DFT results

At the AM05 level, CaO₄VZn (Imma, No. 74) (remark: doubtful: it includes the strain energy of another functional's geometry) shows a mixing enthalpy with respect to Fd-3m Ca₂VO₄ and Fd-3m Zn₂VO₄ of 11.13 meV per atom.